Computed values

## Rh10GeAs4 (No. 12)
PBEsol results
average DOS within approximately ±0.4 eV of the Fermi level: 0.451 states/eV per atom

## Yb3Cu4Si4 (No. 12), substitutional Bi impurity at the Si site (Bi_Si) (6-fold site), 1 in every 12 substituted
N12 results
average DOS within approximately ±0.4 eV of the Fermi level: 0.466 states/eV per atom